Computed values

crystal & system & functional & remark & result \\
\hline
Ge_Sn in free-standing puckered monolayer SnSe & - & HSE06 & - & ground-state charge for electron chemical potential at midgap 0.00 e; unique stable charge state 0.00 e \\
Al in place of one Si atom 0.6 Å below the Si-terminated hexagonal MoSi2(10-11) surface & - & r2SCAN+rVV10 on rescaled rev-vdW-DF2 geometries & the same calculation in rev-vdW-DF2 missed its lab check on pure metals & substitution energy of Al for Si relative to bulk Al and bulk Si -0.06 eV; segregation energy E_seg with respect to the same type of site at a depth of 4.5 Å (negative if this site is favoured) -0.11 eV \\
dissociative ionization of gaseous ReF by electron impact to form Re⁺ + F + 2 e⁻ & - & r2SCAN-D4//ωB97X-D3(BJ) & not checked against measurements; includes a large, rough spin-orbit shift; a ground state's spin is unsure & thermochemical onset at 0 K 12.09 eV \\
fcc Ir & vacancy-mediated molybdenum diffusion on the iridium sublattice, path: the lowest for long-range travel & PBEsol & a rival form or path lies close; this method missed its lab check & lowest principal component of the activation elastic dipole tensor, transition state minus the orientation average of the ground state (positive if the crystal expands) 1.8 eV; middle principal value of the elastic dipole difference between the transition state and the orientational average of the ground state, positive for expansion 2.4 eV; largest eigenvalue of ΔP_ij = P_ij(saddle) − ⟨P_ij(ground state)⟩ averaged over orientations (positive for lattice expansion) 17.1 eV \\
Ag_6 on unpassivated Ge(100) p(2×2) (buckled-dimer reconstruction) & most stable structure located, not reacted with the substrate & rev-vdW-DF2 & the same calculation in r2SCAN+rVV10 missed its lab check & excess energy per atom relative to the bulk metal 0.39 eV; average binding energy per atom of the supported cluster, free-atom reference (positive = bound) 2.37 eV; reaction energy for dissociation into adsorbed fragments of 4 and 2 atoms 0.41 eV; reaction energy for dissociation into adsorbed fragments of 3 and 3 atoms 0.42 eV \\
scandium–niobium neutral-atom pair in isolation & lowest-lying state found, unrestricted orbitals & scalar-relativistic MP2 & unlike r2SCAN's & number of spin-up minus spin-down electrons with the atoms 0.4 Å apart 2; number of spin-up minus spin-down electrons with the atoms 0.45 Å apart 0.00; number of spin-up minus spin-down electrons with the atoms 1.2 Å apart 2; number of spin-up minus spin-down electrons with the atoms 1.3 Å apart 2; number of spin-up minus spin-down electrons with the atoms 1.4 Å apart 2; number of spin-up minus spin-down electrons with the atoms 1.5 Å apart 2 \\
oxygen vacancy near the a-SiO2/β-Ga2O3(-201) interface & within a-SiO2, 1.4 Å beyond interface 1, first shell of 2 Si & HSE06 & one site in one model; shallow levels aren't counted & stable charge with the Fermi level at the VBM of β-Ga2O3 2 e; stable charge with the Fermi level at the CBM of β-Ga2O3 0.00 e \\
gaseous Ti(MeCp)Cl3⁻ & doublet, anion of: trichloro(methylcyclopentadienyl)titanium & ωB97X-D3(BJ) & - & shortest Ti–C bond length (central atom to ligand) 2.324 Å; maximum Ti–C distance (central atom to ligand) 2.405 Å; shortest Ti–Cl bond length (central atom to ligand) 2.324 Å; maximum Ti–Cl distance (central atom to ligand) 2.360 Å; smallest Cl–Ti–Cl valence angle 97 °; maximum Cl–Ti–Cl valence angle 105 ° \\